{"formula": "NbV2Zn3", "sg": "C2/m", "case": "lattice parameters set to NbV2Al3 values", "xc": "HISS", "theoretical band gap Eg [eV]": 0.00}
{"formula": "Ga2Al2As3Bi", "sg": "Fmm2", "xc": "GFN1-xTB (tight binding)", "shear modulus (VRH average) [GPa]": 21.63, "VRH Young's modulus [GPa]": 56.72, "Poisson's ratio νH in the Hill approximation": 0.311, "aggregate compressional wave velocity VP [km/s]": 3.980, "polycrystalline transverse sound velocity [km/s]": 2.084, "elastic-constant Debye temperature TD [K]": 233.8}